Simulation summary

[r²SCAN+rVV10] orthorhombic K2LiGeBr5 in #36: electron DOS mass mde = 1.8 m_0, effective DOS Nc (T = 300 K) = 6.3e+19 per cm³, gap to the next-higher conduction band = 0.07 eV, hole effective mass mh* = 1.1 m_0, DOS effective mass m*_DOS (holes) = 1.6 m_0, effective density of states in the valence band at room temperature = 5.3e+19 per cm³
[r²SCAN+U] monoclinic barium chromium uranium oxide BaCrUO6 in #5: electron DOS mass mde = 4.6 m_0, effective DOS Nc (T = 300 K) = 2.5e+20 per cm³, energy offset of the next same-spin conduction band = 1.02 eV, energy separation to the opposite-spin conduction band minimum = 1.12 eV, hole effective mass mh* = 4.7 m_0, DOS effective mass m*_DOS (holes) = 3.8 m_0
[r²SCAN+rVV10] monoclinic rubidium potassium neptunium telluride Rb3KNp2Te6 in #12: electron DOS mass mde = 11 m_0, effective DOS Nc (T = 300 K) = 9.6e+20 per cm³, energy offset of the next same-spin conduction band = 0.09 eV, hole effective mass mh* = 1.4 m_0, DOS effective mass m*_DOS (holes) = 2.7 m_0, effective density of states in the valence band at room temperature = 1.1e+20 per cm³
[DFT-r2SCAN] scheelite-type lead tungsten oxide in #88: electron DOS mass mde = 4.5 m_0, effective DOS Nc (T = 300 K) = 2.4e+20 per cm³, gap to the next-higher conduction band = 0.38 eV, hole effective mass mh* = 1.7 m_0, DOS effective mass m*_DOS (holes) = 4.9 m_0, effective density of states in the valence band at room temperature = 2.7e+20 per cm³
[r²SCAN+rVV10] rhombohedral lead indium uranium sulfide Pb2InUS6 in #146: electron DOS mass mde = 6.3 m_0, effective DOS Nc (T = 300 K) = 3.9e+20 per cm³, energy offset of the next same-spin conduction band = 0.06 eV, DOS effective mass m*_DOS (holes) = 25 m_0, effective density of states in the valence band at room temperature = 3.1e+21 per cm³, energy separation to the next valence band of the same spin = 0.18 eV
[r²SCAN+rVV10] orthorhombic calcium indium aluminum selenide Ca2InAlSe5 in #36: electron DOS mass mde = 1.1 m_0, effective DOS Nc (T = 300 K) = 3e+19 per cm³, gap to the next-higher conduction band = 0.28 eV, hole effective mass mh* = 1.4 m_0, DOS effective mass m*_DOS (holes) = 2.9 m_0, effective density of states in the valence band at room temperature = 1.2e+20 per cm³
[r²SCAN+rVV10] C14H13IN2O5 in Cc: electron DOS mass mde = 12 m_0, effective DOS Nc (T = 300 K) = 1.1e+21 per cm³, gap to the next-higher conduction band = 0.02 eV, hole effective mass mh* = 11 m_0, DOS effective mass m*_DOS (holes) = 9.3 m_0, effective density of states in the valence band at room temperature = 7.1e+20 per cm³
[r²SCAN+rVV10] cubic francium zirconium bromide Fr2ZrBr6 in #225: electron DOS mass mde = 5.7 m_0, effective DOS Nc (T = 300 K) = 3.4e+20 per cm³, gap to the next-higher conduction band = 0.00 eV, hole effective mass mh* = 1.8 m_0, DOS effective mass m*_DOS (holes) = 7.1 m_0, effective density of states in the valence band at room temperature = 4.7e+20 per cm³